compound & space group & system & theory & atomic volume [Å³/atom] \\
\hline
Al3Zr2 & Fdd2 & -1% biaxial strain in the (001) plane & rVV10 & 18.5 \\
MnGa2Al6 & P-62m & - & PBEsol & 15.4 \\
CrIr3 & Pm-3m & - & r2SCAN & 13.9 \\
In3Ir4Zn3 & P2/m & - & r2SCAN & 17.6 \\
L21 AlCo2Mn & - & -0.8% biaxial strain in the (110) plane & PBEsol & 11.0 \\
Cl3H4PPb & R3 & - & r2SCAN & 20.0 \\
CoGe2V & P4/nmm & -1% biaxial strain in the (001) plane & optB88-vdW & 13.9 \\
ordered MgNi5As1.5P0.5 & C2 & +1.5% biaxial strain in the (010) plane & r2SCAN & 13.1 \\